Calculated properties

Q: What does LAK on r2SCAN geometries give for a Zn atom (bonded to 4 O; 2.81 Å from the defect) at interstitial H (charge -1; as a hydroxyl; nearest metals Zn at 2.3 Å, In at 2.4 Å, Zn at 2.4 Å, Zn at 2.5 Å and Zn at 2.8 Å) in a-InGaZnO₄ (remark: such values missed their lab check; a learned potential made the glass; it may ionize in a larger cell; metals trap two of the electrons, and in HSE06 such forms are almost never as stable as charge +1; includes a lasting rearrangement of the glass)?
A: The nuclear quadrupole coupling constant C_Q of ⁶⁷Zn is 18.0 MHz.